Calculated properties

- TiGeO4 (space group I-4m2), -3.6% biaxial strain in the (110) plane: GGA-PBEsol energy relative to the unstrained structure 23.45 meV per atom, ⟨σ_∥⟩ (tension positive) -9.642 GPa